Computed values

Formula, Symmetry, Theory, in-plane (ab) electron effective mass [m0], c-axis electron effective mass [m0]
CdZnGe2P4, "I-4, no. 82", r²SCAN, 0.26, 0.28